First-principles data

- ordered Ba0.5Ca0.5Ni2Ge [P-6m2, #187]: GGA-PBEsol volume 19 Å³ per atom
- MgSc3Zn [Cmcm, #63], (001) surface plane, slab thickness = 9.4 Å: EV93 work function 3.2 eV
- Fe2Mn5 [C2/c, #15], (001) surface plane, slab thickness = 15.6 Å: GGA-PBEsol (remark: doubtful) work function 4.2 eV
- AlFe2V [F222, #22]: PBEsol+DMFT largest lasting moment of a d shell in the paramagnet 1.118 μB, largest instantaneous moment of a d shell 2.007 μB, mass enhancement of the quasiparticles 2.317
- Y2CuAgSe4 [Pm]: HSE volume 25 Å³ per atom
- AgAuMgY [F-43m, #216], (110) surface plane, slab thickness = 9.7 Å: HSE (remark: doubtful: it includes the strain energy of another functional's geometry) surface energy 1.0 J/m²
- CoCu5Pt4 [P-1, #2]: MS-PBEl net magnetic moment 0.3 μB per atom
- ordered Mg0.25Hg0.25Zn0.5S [R3m, #160], (11-20) surface plane, slab thickness = 9.8 Å: r2SCAN+SOC (remark: doubtful: it includes the strain energy of another functional's geometry) surface energy 0.4 J/m²
- InMg3Pd, (001)-oriented film, with a thickness of about 9 Å, orientation given in the ordered crystal's own axes: GGA-PBEsol (remark: doubtful) density of states within about 0.2 eV of the Fermi level 0.578 states/eV per atom
- Co2Ga2Sn [P-3m1, #164], (0001) surface plane, slab thickness = 14.6 Å: r²SCAN theoretical band gap 0.0 eV
- kononovite (FMgNaO4S), neutral vacancy on the fluorine sublattice (VF), 32-atom cell, chemical potentials of the pure elements: SevenNet-0 (machine-learned potential) formation energy 4.8 eV
- BaNi3 [R-3m, #166], (11-20) surface plane, slab thickness = 4.1 Å: HSE net magnetic moment 0.7 μB per atom
- Sc5S7 [C2/m], neutral Sc vacancy (site 1 of 3), 36-atom cell: HSE density of states within about 0.4 eV of the Fermi level 0.001 states/eV per atom
- CuLa2Mg4Pt [Amm2, #38], (010) surface plane, slab thickness = 10.8 Å: r2SCAN+SOC surface energy 1.0 J/m²
- CoMn4Ti5 [P4/mmm, #123], (110) surface plane, slab thickness = 4.2 Å: r²SCAN (remark: doubtful) net magnetic moment 0.6 μB per atom
- AgCa2Si3 [Fmmm, #69], arsenic substituting for silicon (AsSi) (site 2 of 2), 1/12 substitution: GGA-PBEsol substitution energy -0.2 eV